| compound | space group | method | volume [Å³ per atom] |
|---|---|---|---|
| AgSbH6 | #225 | PBEsol | 12.7 |